crystal & system & theory & remark & E_t − E_v (+1/0), In₀.₅Ga₀.₅As [eV] \\
\hline
single In vacancy near where Al₂O₃ meets the As-terminated (001) face of In₀.₅Ga₀.₅As & In₀.₅Ga₀.₅As side of interface 2, 8.4 Å in, lower (001) face of In₀.₅Ga₀.₅As with As termination against Al₂O₃, 4 As first neighbours & HISS & one site in one model; one charge is only metastable; the defect moves or rebonds away from this site; not converged with the cell's size; the same calculation in HSE06 missed its lab check & 0.96 \\